Calculated properties

1. Cr5Si6Sr5 (Cm): PBEsol ΔHf 0.0 eV/atom
2. Al3AsGa3P5 (Pmm2): LAK (remark: doubtful: it includes the strain energy of another functional's geometry) ΔHf -0.6 eV/atom
3. Se4SnZr, nanosheet, +4.8% in-plane uniaxial strain perpendicular to the shortest lattice vector: PBEsol density of states within about 0.2 eV of the Fermi energy 0.185 states/eV per atom, strain-induced change in total energy 14.41 meV atom⁻¹, uniaxial stress as force per unit width (positive for tension) 2.290 N/m
4. Hg2AsBr (R3m): LDA density of states within about 0.2 eV of the Fermi energy 0.150 states/eV per atom, mean carrier speed at the Fermi energy 3.250 10⁵ m/s
5. MgS3Se2Zn4 (R3m), -1.6% (0001) biaxial strain: PBEsol calculated minimum direct energy gap 1.612 eV
6. wurtzite cadmium(II) oxide: SevenNet-0 (machine-learned potential) bulk modulus K 87 GPa; vs experimental value: CdO (halite, Fm-3m): bulk modulus 148 GPa (static compression)
7. AlMoRu2 (Fm-3m), under 9 GPa pressure: PBE (remark: without LO-TO splitting) highest optical phonon frequency at Γ 331 cm⁻¹
8. C2GeSi (Amm2): rev-vdW-DF2 volume 15 Å³ per atom
9. CaCu5-type Cu5La (P6/mmm): CHGNet 0.3.0 (machine-learned potential) volume 16 Å³ per atom
10. Al2GaN4Sc (P3m1): LDA (remark: doubtful) directionally averaged hole effective mass (harmonic mean) 0.702 m0
11. Bi2GeS2Te2, nanosheet: HSE06@PBE calculated bandgap 0.6 eV
12. HfO8TiV2 (P2), under 4.5 GPa pressure: r²SCAN density of states within about 0.4 eV of the Fermi energy 0.264 states/eV per atom, spin polarisation near the Fermi level 99.91 %, largest on-site spin moment 1.083 μB
13. Co6Ge5PtZr (P-6m2): PBE calculated bandgap 0.0 eV
14. MoN2Ta (P-6m2): PBE density of states within about 0.2 eV of the Fermi energy 0.468 states/eV per atom, mean carrier speed at the Fermi energy 4.631 10⁵ m/s
15. PtS4Sn, nanosheet: PBE0@PBE calculated minimum direct energy gap 3.249 eV
16. bismuth triselenide, nanosheet: PBE+D3(BJ) calculated bandgap 0.9 eV
17. InBNAs (R3m), at 2 GPa: LDA volume 14 Å³ per atom
18. AgCoRu2 (P6/mmm): r²SCAN magnetization M 1.6 Bohr magnetons per atom
19. TiTa2NbC4 (Cmmm), +0.8% biaxial strain in the (001) plane: r²SCAN density of states within about 0.2 eV of the Fermi energy 0.306 states/eV per atom
20. C2SiZr (P3m1): AM05 (remark: doubtful: it includes the strain energy of another functional's geometry) ΔHf 0.0 eV/atom
21. GeC (Cm): PBEsol volume 12 Å³ per atom
22. Bi3Ge (Cm): PET-OMat-S (machine-learned potential) volume 32 Å³ per atom
23. In3N7Sc4 (Cm): PBEsol electron effective mass 0.71 m0
24. Cd3Se2Te (P3m1), +2.4% shear, axes [1-100] and [11-20]: r²SCAN+D4 calculated bandgap 0.4 eV